According to MACE-MPA-0 (machine-learned potential), AuCu3-type LaPd3 has a lowest zone-center optical phonon frequency (negative if imaginary) of 78.44 1/cm.
At the PET-MAD-S 1.6 (machine-learned potential) level, TlGaAs2 in P4/mmm shows a lowest zone-center optical phonon frequency (negative if imaginary) of -29.03 1/cm.
At the MACE-MPA-0 (machine-learned potential) level, TaNb3N4 in Pmmm shows a lowest zone-center optical phonon frequency (negative if imaginary) of -162.5 1/cm.
According to MACE-MPA-0 (machine-learned potential), In3P2As in Cm has a lowest zone-center optical phonon frequency (negative if imaginary) of 51.93 1/cm.
At the PBEsol level, YLaSi2O7 in C2 shows a lowest zone-center optical phonon frequency (negative if imaginary) of 68.25 1/cm, an average electronic part of the relative permittivity of 3.369 and a static refractive index n(0) averaged over directions of 1.835.
At the MACE-MPA-0 (machine-learned potential) level, Pb2SbTaO6 in P4/mmm shows a lowest zone-center optical phonon frequency (negative if imaginary) of -173.7 1/cm.
According to PBEsol, Sc2InAlN4 in Pmmm (at 15 GPa) has a lowest zone-center optical phonon frequency (negative if imaginary) of 132.5 1/cm.
According to SevenNet-l3i5 (machine-learned potential), BiInO2Se in I4mm has a lowest zone-center optical phonon frequency (negative if imaginary) of -47.93 1/cm.
According to PBEsol, InAlPAs in R3m has a lowest zone-center optical phonon frequency (negative if imaginary) of 66.16 1/cm.
According to MACE-MPA-0 (machine-learned potential), SrAgAs in P6_3/mmc (+2.4% uniaxial strain along [1-100]) has a lowest zone-center optical phonon frequency (negative if imaginary) of 54.22 1/cm.
At the PET-OMat-S (machine-learned potential) level, BaSnPCl in R3m shows a lowest zone-center optical phonon frequency (negative if imaginary) of 66.97 1/cm.
According to revPBE+D3, SrSnO3 in Imma (-4.5% biaxial strain in the (001) plane) has a lowest zone-center optical phonon frequency (negative if imaginary) of 95.42 1/cm.